Formula	System	Method	Remark	log₁₀ of the uptake selectivity ratio, TiSi₂(001) over SiO₂, at 150 °C	log₁₀ of the uptake selectivity ratio, TiSi₂(001) over SiO₂, at 250 °C
clean C54-TiSi₂(001) relative to a-SiO₂ with a surface coverage of 4.1 OH nm⁻²	initial uptake of (cyclopentadienyl)tris(dimethylamido)hafnium with no inhibitor, precursor at 10 Pa	transition-state theory on r2SCAN+rVV10 (no better than guessing on published processes)	this method missed its lab check on sticking probabilities; first steps on ideal surfaces, not a film's selectivity; one patch of a glass that a learned potential made; the slab has a lower form; this approach missed its lab check on selectivity; uptake on TiSi2(001) may be too high	0.0	0.0